We ran ωB97X-D3(BJ) on gaseous [ZnCl2]2 (name: zinc dichloride dimer) and found that its Zn-Zn distance is 3.095 Å and its shortest Zn-Cl distance is 2.109 Å.
When gaseous [(ZnBr2)2]⁻ (doublet, rearranged, anion of: zinc dibromide dimer) is calculated with ωB97X-D3(BJ), the Zn-Zn distance is 2.833 Å and the shortest Zn-Br distance is 2.322 Å.